Computed values

MgLaNO in Pmc2$_1$, $\mathrm{Al_{Mg}}$, 1/8 substitution
functional: PBEsol+D3
remark: doubtful: it includes the strain energy of another functional's geometry
substitution energy: -0.27 eV